DFT results

Q: What does MACE-MPA-0 (machine-learned potential) give for MgZnCd₂Te₂Se₂ [Cm]?
A: The heat of formation is -0.67 eV per atom.

Q: What does PET-OMAD-S (machine-learned potential) give for HfTiN₂S [I4mm]?
A: The bulk modulus K is 131 GPa.

Q: What does PET-OMAD-S (machine-learned potential) give for intermetallic TaNb₅Ru₂ [I4/mmm]?
A: The highest phonon frequency at q = 0 for the cell used in the calculation is 224.0 cm⁻¹ and the energy of mixing ΔE_mix (reference states: Ta₃Ru and Nb₃Ru, both in space group P4/mmm) is 17.22 meV per atom.

Task: estimate the r2SCAN meta-GGA result for Nb3Ir [Pm-3n] (+0.5% biaxial strain in the (001) plane) (remark: without LO-TO splitting).
Answer: ω_max(Γ) 301 cm⁻¹

Task: estimate the vdW-DF-cx result for Zr2Ag3 [P4/nmm].
Answer: density of states within about 0.2 eV of the Fermi energy 0.641 states/eV per atom

Q: What does r2SCAN meta-GGA give for NaTlSeTe [I2₁2₁2₁]?
A: The bulk modulus K is 21 GPa.

Q: What does evGW@r2SCAN give for elemental fluorine (F) [P6₃/m] (pressure: 4 GPa)?
A: The calculated direct gap E_g,dir is 13.28 eV.

Task: estimate the HSE06+D3(BJ) result for TaWS₃Te [P3m1] (remark: without LO-TO splitting).
Answer: ω_max(Γ) 414 cm⁻¹

Q: What does PET-OMAD-S+D3(BJ) (machine-learned potential) give for CuPS4 [P-1]?
A: The heat of formation is -0.21 eV per atom.

Task: estimate the r2SCAN+SOC result for Hf2ZnN [P63/mmc] (at 4.5 GPa).
Answer: volume per atom 15.1 Å^3/atom

Task: estimate the PET-OMAD-S (machine-learned potential) result for Li₂Ag₂SeTe [P6̄m2].
Answer: wavenumber of the lowest-lying optical phonon at the Brillouin zone centre (negative if imaginary) -75.16 cm⁻¹

Q: What does DFT (PBEsol) give for intermetallic Mo₂Pd₅Ir [Amm2] (strained +2.25% in shear between [100] and [001])?
A: The wavenumber of the lowest-lying optical phonon at the Brillouin zone centre (negative if imaginary) is 80.46 cm⁻¹.

Task: estimate the PET-OMat-S (machine-learned potential) result for Ti4Pt4Sn3Si [Pmm2].
Answer: heat of formation -0.86 eV per atom

Q: What does DFT (PBEsol) give for Zn₂ScIn₃O₈ (zinc scandium indium oxide) [R3̄m] (remark: without LO-TO splitting)?
A: The ω_max(Γ) is 588 cm⁻¹.

Q: What does DFT (PBEsol) give for intermetallic TaMoIrPt [Pmmm]?
A: The wavenumber of the lowest-lying optical phonon at the Brillouin zone centre (negative if imaginary) is 103.9 cm⁻¹, the λ_ep is 0.311 and the electronic mean free path ℓ at 300 K is 11.38 nm.

Q: What does r2SCAN meta-GGA give for SrCdO2 [Pnma] (remark: without LO-TO splitting)?
A: The ω_max(Γ) is 542 cm⁻¹.

Q: What does r2SCAN meta-GGA give for K6OTe2 [Fm-3m]?
A: The heat of formation is -1.21 eV per atom.

Q: What does DFT (PBEsol) give for Mn₂AlSi (manganese aluminum silicide) [P4/mmm] (remark: without LO-TO splitting)?
A: The ω_max(Γ) is 359 cm⁻¹.

Task: estimate the SCAN result for FeGaGe (iron gallium germanide) [F4̄3m].
Answer: heat of formation 0.16 eV per atom

Q: What does r2SCAN50+SOC give for Cs₂HgGeSe₄ [I4̄2m] (-3.6% strain along the [110] axis, no transverse cell relaxation)?
A: The calculated bandgap energy is 4.70 eV.

Task: estimate the HSE06 hybrid DFT result for Sc4Al3InO12 [P-1].
Answer: heat of formation -3.18 eV per atom

Q: What does r2SCAN meta-GGA give for D03 Mg₃Y [Fm3̄m]?
A: The bulk modulus K is 43 GPa.

Task: estimate the PET-OMAD-S (machine-learned potential) result for Al₄PSb₃ [Amm2].
Answer: κ_l,avg (300 K) 21.12 W/(m K) and Tr(κ_L)/3 at 300 K with zero isotopic mass variance 21.46 W/(m K)

Q: What does BEEF-vdW give for intermetallic LaTiPd₂ [P4/mmm] (in the unit cell of LaScPd₂)?
A: The density of states within about 0.2 eV of the Fermi energy is 1.387 states/eV per atom.